First-principles data

Q: What does RPBE on rescaled r2SCAN geometries give for a H interstitial in Pd2Si [P-62m] (in equilibrium with H2 at 1 bar, compound phases excluded) (remark: not checked against measurements)?
A: The log10 of the solubility in H atoms per host atom (100 °C) is -13.4, the log10 of the solubility in H atoms per host atom (400 °C) is -8.7 and the log10 of the solubility in H atoms per host atom (800 °C) is -6.5.

Q: What does r2SCAN + Boltzmann transport with a constant relaxation time give for rutile NbO2 [P4_2/mnm] (r2SCAN-optimized geometry) (remark: this method missed its lab check on Hall coefficients for a constant mean free path; the lattice has imaginary phonons at 295 K in one or more functionals; so anisotropic that a polycrystal's value can lie far from the mean)?
A: The ordinary weak-field Hall coefficient at 295 K (negative if electron-like) (field along a) is -1.58 ×10⁻¹⁰ m³/C, the ordinary weak-field Hall coefficient at 295 K (negative if electron-like) (field along c) is -2.24 ×10⁻¹⁰ m³/C and the ordinary weak-field Hall coefficient at 295 K (negative if electron-like) (averaged over directions) is -1.80 ×10⁻¹⁰ m³/C.

Task: estimate the rev-vdW-DF2 result for H2 adsorbed on Mo(110) precovered with 2.3 C6H6 per nm² (1.75 nm² cell).
Answer: net Bader charge on the adsorbate -0.22 e, work function change on adsorption -0.01 eV and highest harmonic wavenumber of the adsorbate 2256 cm-1

Q: What does rev-vdW-DF2 give for the band of the O-H stretch of OH bonded to Ga (3 modes per cell) on OH/H2O-terminated GaN(0001) (3:1 ratio, all surface Ga atoms capped) (in-plane cell area of 1.0 nm²) (remark: the slab has an unscreened polarization field)?
A: The mean length of the stretching bonds is 0.976 Å.

Task: estimate the transition-state theory on rev-vdW-DF2//r2SCAN+rVV10 result for the reaction RuCp2 → C10H9Ru* + H* (by C-H scission, with the H going to the surface's N; RuCp2 = bis(cyclopentadienyl)ruthenium) at a full inhibitor layer of butanal (bound by butanal → C4H7O* + ½ H2; 5.6 per nm²), less one molecule per cell, on bare TiN(100) surface (1.78 nm² supercell, gas pressure 10 Pa) (remark: not checked against measurements; a spectator ligand has slipped on or left its metal; an unconfirmed saddle; the product can fall back, so it assumes a further step that takes 1 s; with estimated vibrations).
Answer: log10 of the net rate per site in s⁻¹, ignoring competing reactions (150 °C) -46.4, log10 of the net rate per site in s⁻¹, ignoring competing reactions (250 °C) -39.9 and log10 of the net rate per site in s⁻¹, ignoring competing reactions (350 °C) -35.4

Q: What does rev-vdW-DF2//r2SCAN+rVV10 give for the etch step HF(g) → F (on 1 Al) + H (on 3 Al) (HF breaking its H-F bond) on bare Al(111) (1.10 nm² cell) (remark: not checked against measurements)?
A: The adsorption energy before reaction (negative if bound) is -0.15 eV and the reaction energy (from the separated reactants to the product) is -1.21 eV.

Q: What does rev-vdW-DF2 give for SiCl4 adsorbed on bare TiC(100) (coverage 0.82 per nm², intact)?
A: The shortest bond from adsorbate Si to surface C is 1.84 Å.

Task: estimate the DFT-HSE06 result for a Ru interstitial in sapphire (Al2O3) (ground-state structure at each charge state q) (remark: not checked against measurements).
Answer: transition level above valence band (+3/+2) 1.84 eV, pressure coefficient of the transition level's height above the valence band (+3/+2) -22 meV/GPa and pressure coefficient of the transition level's depth below the conduction band (+3/+2) 73 meV/GPa

Q: What does r2SCAN molecular dynamics give for one impact of a neutral 4 eV Xe atom on pristine platinum (111) surface (impact at 45° to the surface normal on a slab at 0 K, incoming line at perpendicular distances of 0.88 and 1.29 Å from two uppermost Pt atoms, depth positive below the highest host atom and negative above) (remark: one trajectory, not a mean)?
A: The kinetic energy of the slab (at 149.2 fs) is 0.46 eV, the kinetic energy of the slab (at 179.2 fs) is 1.02 eV, the kinetic energy of the slab (at 215.2 fs) is 0.66 eV, the kinetic energy of the slab (at 251.2 fs) is 0.60 eV, the kinetic energy of the slab (at 323.2 fs) is 0.85 eV and the kinetic energy of the slab (at 359.2 fs) is 1.02 eV.

Q: What does r2SCAN+rVV10//rev-vdW-DF2 give for the reaction Rh(EtCp)(cod)* + H* → Rh(cod)* + EtCpH* on Rh(111) (EtCpH: 1-ethylcyclopentadiene, cod: 1,5-cyclooctadiene) (remark: this method puts whole depositions too far uphill; the slab's lower magnetic state isn't used)?
A: The reaction energy (each species adsorbed separately) is -1.61 eV.

Q: What does r2SCAN + spin-orbit coupling + Boltzmann transport with a constant mean free path give for KNb4O5F [P4/mmm] (r2SCAN-optimized geometry) (remark: not checked against measurements)?
A: The transverse orbital magnetoresistance Δρ/ρ (averaged over three axes, with field times mean free path at 100 T nm) is 0.58 %, the transverse orbital magnetoresistance Δρ/ρ (averaged over three axes, with field times mean free path at 1000 T nm) is 33 %, the longitudinal orbital magnetoresistance Δρ/ρ (averaged over three axes, with field times mean free path at 100 T nm) is 0.043 % and the longitudinal orbital magnetoresistance Δρ/ρ (averaged over three axes, with field times mean free path at 1000 T nm) is 0.90 %.

Task: estimate the r2SCAN on r2SCAN+rVV10 geometries result for reacted F2 (split into 2 × F (on Si)) on H/Si(100)-(2×1) (1 ML, one H per dimer atom) (coverage = 0.85/nm2) (remark: other products may be lower).
Answer: shift of the vacuum level by the adsorbate (relative to the adsorbate-free surface) 0.22 eV

Task: estimate the r2SCAN-D4//ωB97X-D3(BJ) result for the gas-phase dissociative ionization e⁻ + BCl(NMe2) → BCl + NMe2⁺ + 2 e⁻ (remark: not checked against measurements; a ground state's spin is unsure; the ion is taken intact, though it has a lower isomer).
Answer: thermochemical threshold energy at 0 K 12.47 eV

Q: What does ωB97M-V/C-PCM//B3LYP-D4 give for the breaking of the Ge-O bond in a cluster model of GeO2, Ge(OGeH3)(OH)2-OGeH3, on reaction with F⁻ in the aqueous phase (plus 3 explicit H2O, etchant conc. 1 M, proceeding associatively on a path other than the lowest found) (remark: this method missed its lab check)?
A: The Gibbs energy barrier at 25 °C (largest rise from the reactants or any minimum reached first) is 63.4 kJ/mol.

Task: estimate the rev-vdW-DF2//r2SCAN+rVV10 result for the etch step *ReO + *O → ReO2(g) (the Re is an adatom, and takes O from the terrace) on Re(0001) with 3.8 O/nm² on the terrace (surface area of 1.05 nm² per cell) (remark: not checked against measurements).
Answer: activation barrier 0.57 eV and reverse barrier (from the adsorbed products) 0.39 eV

Task: estimate the r2SCAN-D4/SMD//B3LYP-D4 with no outer waters result for ligand substitution in water (C4H4O5²⁻ + [Ru(H2O)6]³⁺ ⇌ [Ru(C4H4O5)(H2O)4]⁺ + 2 H2O) (ligand, in any protonation state: L-malate) (remark: the same calculation in ωB97M-V/SMD missed its lab check; the method's mean absolute error on like measurements is 8.8 log units).
Answer: log10 of the binding constant at 25 °C 31.2